compound  space group  theory  remark  heat of formation [eV/atom]  measured
ordered Ba1.5Sr0.5SnS4  #5  r²SCAN  -  -1.69  -
BaLaPd6Au4  #71  PBEsol  -  -0.53  -
Mg2V2O7 (magnesium pyrovanadate)  #12  HSE06  -  -2.63  Mg2V2O7 (phase not stated): formation enthalpy = -2836 kJ/mol (298 K)
ordered InSe0.5S0.5  #10  revTPSS  doubtful: it includes the strain energy of another functional's geometry  -0.47  -
Sr3GeO  #74  MACE-MPA-0 (machine-learned potential)  -  -1.48  -
HfZr5Al3N3  #8  PET-OMat-S (machine-learned potential)  -  -1.10  -
Y2Ru3Ni  R-3m  PBEsol  -  -0.33  -
Hf3TaAl2C2  #156  HSE06  -  -0.76  -